DFT results

Crystal & Symmetry & Theory & Result \\
\hline
KNbSi₂O₇ & P4bm & HSE06 & calculated direct band gap 5.31 eV; calculated band gap with SOC 5.27 eV \\
CaZr₃S₆ & C2/m & r2SCAN+rVV10 & shear modulus 37 GPa; Young modulus 91 GPa \\
LaZrSbO6 & P312 & PBE0 & ε_inf 3.64; frequency of the softest optical mode at the Brillouin-zone center 103 cm-1; highest optical phonon frequency for q → 0 including the nonanalytic term 707 cm-1 \\
YAgO₂ & P6₃/mmc & r²SCAN & r2SCAN full-QHA average linear CTE at 300 K 3.8 ppm/°C; absolute ratio of negative- to positive-Grüneisen mode contributions to thermal expansion at 300 K, calculated with r²SCAN 36 %; minimum eigenvalue of the thermal expansion tensor at T = 300 K calculated with r2SCAN 1.9 ppm/°C; highest linear thermal expansivity over all directions at 300 K from r2SCAN 4.6 ppm/°C \\